Calculated properties

rutile GeO2 (P42/mnm), vacancy on O's site, charge +2 by DFT-r2SCAN (remark: a lower structure may have been missed; this charge state may not be the stable one) => distance from the vacancy site to its 2 nearest Ge neighbors 2.11 Å, separation between the vacant lattice site and its 3rd nearest germanium atom 2.15 Å, minimum vacancy-to-oxygen distance d_min 2.26 Å